First-principles data

Within r2SCAN+rVV10, CuGeO$_{3}$ (copper germanate) [C2/m, No. 12] is found to have a gravimetric heat capacity at constant volume (298 K) of 0.494 kJ/(kg K).

Within r2SCAN+rVV10, BaSr$_{2}$CaTe$_{4}$ [P2/m, No. 10] is found to have a gravimetric heat capacity at constant volume (298 K) of 0.226 kJ/(kg K).

Within r²SCAN, RbInP$_{2}$O$_{7}$ (rubidium indium pyrophosphate) [P2$_{1}$/c, No. 14] is found to have a gravimetric heat capacity at constant volume (298 K) of 0.493 kJ/(kg K).

LaSc$_{3}$S$_{6}$ [P2$_{1}$/m, No. 11] was studied in r²SCAN, where its gravimetric heat capacity at constant volume (298 K) equals 0.486 kJ/(kg K).

Within r2SCAN+rVV10, Ca$_{2}$BrClF$_{2}$ [P4mm, No. 99] is found to have a gravimetric heat capacity at constant volume (298 K) of 0.584 kJ/(kg K).

Within r²SCAN, hexagonal Tb(OH)3 [P63/m] is found to have a gravimetric heat capacity at constant volume (298 K) of 0.521 kJ/(kg K).

Bi$_{4}$MgTe$_{7}$ [P-3m1, No. 164] was studied in r2SCAN+rVV10, where its gravimetric heat capacity at constant volume (298 K) equals 0.168 kJ/(kg K).

Within r²SCAN, BaRuSbO$_{6}$ [P312, No. 149] is found to have a gravimetric heat capacity at constant volume (298 K) of 0.372 kJ/(kg K).

Within r2SCAN+U+rVV10, Cs$_{2}$NaMoBr$_{6}$ [Fm-3m, No. 225] is found to have a gravimetric heat capacity at constant volume (298 K) of 0.281 kJ/(kg K).

MgBeSi2As4 [I-4] was studied in r²SCAN, where its gravimetric heat capacity at constant volume (298 K) equals 0.440 kJ/(kg K).

Within r²SCAN, monoclinic Dy2O3 [C2/m] is found to have a gravimetric heat capacity at constant volume (298 K) of 0.273 kJ/(kg K).

Within r2SCAN+rVV10, CoPt$_{3}$O$_{8}$ [R-3m, No. 166] is found to have a gravimetric heat capacity at constant volume (298 K) of 0.267 kJ/(kg K).

LiMn4O8 [P212121] was studied in r2SCAN+U, where its gravimetric heat capacity at constant volume (298 K) equals 0.642 kJ/(kg K).

beta-nickel oxalate was studied in r2SCAN+U, where its gravimetric heat capacity at constant volume (298 K) equals 0.693 kJ/(kg K).

Within r2SCAN+rVV10, NaSn(C$_{2}$O$_{4}$)F·H$_{2}$O [P-1, No. 2] is found to have a gravimetric heat capacity at constant volume (298 K) of 0.704 kJ/(kg K).

Y$_{2}$MoO$_{5}$ [Pnma, No. 62] was studied in r2SCAN+U, where its gravimetric heat capacity at constant volume (298 K) equals 0.438 kJ/(kg K).

K$_{2}$Ca$_{3}$Si$_{3}$O$_{10}$ [C2/c, No. 15] was studied in r²SCAN, where its gravimetric heat capacity at constant volume (298 K) equals 0.735 kJ/(kg K).

β-Sr2SiO4 [P21/c] was studied in r²SCAN, where its gravimetric heat capacity at constant volume (298 K) equals 0.489 kJ/(kg K).

BN [F-43m] was studied in r²SCAN, where its gravimetric heat capacity at constant volume (298 K) equals 0.634 kJ/(kg K).

CuInGeS$_{4}$ [I-4, No. 82] was studied in r²SCAN, where its gravimetric heat capacity at constant volume (298 K) equals 0.414 kJ/(kg K).

Ca4Ta2O9 [P21/c] was studied in r²SCAN, where its gravimetric heat capacity at constant volume (298 K) equals 0.442 kJ/(kg K).

Cu$_{3}$Nb$_{2}$O$_{8}$ [P-1, No. 2] was studied in r²SCAN, where its gravimetric heat capacity at constant volume (298 K) equals 0.490 kJ/(kg K).

Within r²SCAN, BaMo2O4(PO4)2 [P21/c] is found to have a gravimetric heat capacity at constant volume (298 K) of 0.489 kJ/(kg K).

CuGa5S8 [P-42m] was studied in r²SCAN, where its gravimetric heat capacity at constant volume (298 K) equals 0.465 kJ/(kg K).

Mg$_{2}$MnSc$_{2}$S$_{6}$ [C2/m, No. 12] was studied in r²SCAN, where its gravimetric heat capacity at constant volume (298 K) equals 0.644 kJ/(kg K).

wurtzite-derived magnesium germanium nitride was studied in r²SCAN, where its gravimetric heat capacity at constant volume (298 K) equals 0.544 kJ/(kg K).

V$_{3}$As$_{2}$O$_{9}$ [P4bm, No. 100] was studied in r2SCAN+U+rVV10, where its gravimetric heat capacity at constant volume (298 K) equals 0.567 kJ/(kg K).

Mg$_{3}$CdO$_{4}$ [Cmmm, No. 65] was studied in r²SCAN, where its gravimetric heat capacity at constant volume (298 K) equals 0.635 kJ/(kg K).

Li$_{7}$VN$_{4}$ (lithium nitridovanadate) [P4$_{2}$/nmc, No. 137] was studied in r²SCAN, where its gravimetric heat capacity at constant volume (298 K) equals 1.30 kJ/(kg K).

Within r²SCAN, AuScO2 [R-3m] is found to have a gravimetric heat capacity at constant volume (298 K) of 0.292 kJ/(kg K).

Within r²SCAN, Na2PdF4 [P21/c] is found to have a gravimetric heat capacity at constant volume (298 K) of 0.664 kJ/(kg K).

Within r2SCAN+U, Sr2MnSi2O7 [P-421m] is found to have a gravimetric heat capacity at constant volume (298 K) of 0.538 kJ/(kg K).